Computed values

## rhombohedral TlZnGaO$_4$ (R3m)
an optimally tuned hybrid (PBE-based) results
tuned short-range exact-exchange admixture: 24.7 %
Wannier spread Ω of the orbital used for tuning: 0.99 Å²

## hexagonal La2O3 (P-3m1)
an optimally tuned hybrid (PBE-based) results
tuned short-range exact-exchange admixture: 22.2 %
Wannier spread Ω of the orbital used for tuning: 1.59 Å²